DFT results

| Crystal | Symmetry | Case | Method | Remark | Result | experiment |
|---|---|---|---|---|---|---|
| ordered W0.5Mo0.5Te2 | - | free-standing 2D crystal | PET-MAD-S 1.6 (machine-learned potential) | - | lowest optical phonon at the zone centre (negative if imaginary) 64.17 cm⁻¹ | - |
| β-Ge3N4 | P63/m, hexagonal | - | rev-vdW-DF2 | - | formation energy -0.12 eV per atom | Ge3N4 (phase not stated): formation enthalpy -67 kJ/mol (298 K) |
| Hf2ZrGeO8 | R3m, rhombohedral | - | PBE | - | formation energy -2.73 eV per atom | - |
| AgAlO2 | P63/mmc | +0.5% biaxial strain in the (0001) plane | GW (G0W0 from PBEsol) | - | calculated smallest direct gap 3.733 eV | - |
| YGaAl6O12 | P1, triclinic | - | r2SCAN | - | hole mass (harmonic mean over directions) 4.260 m_e | - |
| A7 Sb | - | -1.5% axial strain in the [1-100] direction | SevenNet-l3i5 (machine-learned potential) | - | lowest optical phonon at the zone centre (negative if imaginary) 94.91 cm⁻¹ | - |
| KBiRu2O6 | Imm2, orthorhombic | - | rSCAN | - | density of states within about 0.2 eV of the Fermi level 0.291 states/eV per atom; spin polarisation near the Fermi level -98.68 %; largest spin moment on one atom 1.412 μB | - |
| ordered In0.5Ga0.5N | P-4m2, tetragonal | (001)-plane biaxial strain: -0.5% | GFN1-xTB (tight binding) | without LO-TO splitting | highest zone-center phonon 440 cm⁻¹ | - |